Simulation summary

monoclinic Pd₆Au₃Al [P2₁/m] was studied in DFT-r2SCAN, where its electric field gradient Vzz at Al equals 0.64 ×10²¹ V/m², its asymmetry parameter of the electric field gradient at Al equals 0.61, its absolute value of the nuclear quadrupole coupling constant of aluminum equals 2.27 MHz and its highest Al NQR frequency equals 0.642 MHz.
Within r2SCAN+U, monoclinic CaLaCrWO₆ [Pc] is found to have an electric field gradient Vzz at Ca of -1.96 ×10²¹ V/m², an asymmetry parameter of the electric field gradient at Ca of 0.35, an absolute value of the nuclear quadrupole coupling constant of calcium of 1.93 MHz, a highest Ca NQR frequency of 0.409 MHz, an electric field gradient Vzz at La of -9.84 ×10²¹ V/m² and an asymmetry parameter of the electric field gradient at La of 0.71.